Simulation summary

When the band of the Si-O stretch of OH bonded to Si (one mode per cell) at the reacting site after the step O-HfCl3* + MeOH → O-HfCl2(OMe)* + HCl (earlier: HfCl4 binds at O-H and loses Cl as HCl) on α-cristobalite SiO2(101) with a single-silanol density of 4.9 nm⁻² (1.6 nm² surface cell) is calculated with r²SCAN+rVV10 (remark: such values missed their lab check in r2SCAN+rVV10; the product may have lower forms), the harm. freq. is 956 cm⁻¹ and the ω_harm (D in place of H) is 959 cm⁻¹.